DFT results

Calculations on regular network Zn-O bond near the interface of a-InGaZnO₄ with an a-SiO₂ overlayer (0.6 Å into the amorphous SiO2 from interface 1, total charge 0, reaction: among the atoms of Zn-O + NH3, a step that breaks In-O, In-O, Zn-O, Zn-O, Zn-O, Si-N and N-H and forms In-O, Zn-N, Zn-O, Zn-N and O-H) with r2SCAN+rVV10 (remark: one path at one site in one model; a more direct path may be much lower; may include a change elsewhere in the stack; not checked against measurements) yield an energy at the top of the minimum-energy path relative to the unreacted neutral site and isolated NH₃ of 3.10 eV.
With r2SCAN+rVV10, we obtain for regular network In-O bond near the interface of a-InGaZnO₄ with an a-Al₂O₃ overlayer (2.0 Å into the amorphous InGaZnO4 from interface 1, total charge 0, reaction: In-O + NH3 → In-NH2 + H-O) (remark: one path at one site in one model; the bonds that change differ from those named; an end point may not be fully relaxed; more than one step, with one saddle converged; not checked against measurements) an energy at the top of the minimum-energy path relative to the unreacted neutral site and isolated NH₃ of 0.67 eV.
With r2SCAN meta-GGA, we obtain for regular network Ga-O bond near the interface of a-In₃GaZn₂O₈ with an a-Al₂O₃ overlayer (0.4 Å into the amorphous Al2O3 from interface 1, total charge 0, reaction: Ga-O + NH3 → Ga-NH2 + H-O) (remark: one path at one site in one model; a doubtful saddle; no saddle lies above both ends; not checked against measurements) an energy at the top of the minimum-energy path relative to the unreacted neutral site and isolated NH₃ of 1.64 eV.
Calculations on missing O atom near the interface of a Si₄O₅N₂ film on Si(001) (0.3 Å into the amorphous Si4O5N2 from interface 1, total charge 0, reaction: Si-Si + NH3 → Si-NH2 + H-Si) with r2SCAN+rVV10 (remark: one path at one site in one model; an end point may not be fully relaxed; more than one step, with one saddle converged; not checked against measurements) yield an energy at the top of the minimum-energy path relative to the unreacted neutral site and isolated NH₃ of 1.58 eV.
Calculations on a regular Hf-O bond near the interface of amorphous HfO2 on amorphous SiO2 (2.1 Å into the amorphous HfO2 from interface 1, total charge 0, reaction: among the atoms of Hf-O + NH3, a step that breaks Hf-O, Hf-O, Hf-O, Hf-O, Hf-O, Hf-O, Hf-O and N-H and forms Hf-O, Hf-N, Hf-O and O-H) with RPBE (remark: one path at one site in one model; a more direct path may be much lower; an end point may not be fully relaxed; more than one step, with one saddle converged; not checked against measurements) yield an energy at the top of the minimum-energy path relative to the unreacted neutral site and isolated NH₃ of 3.24 eV.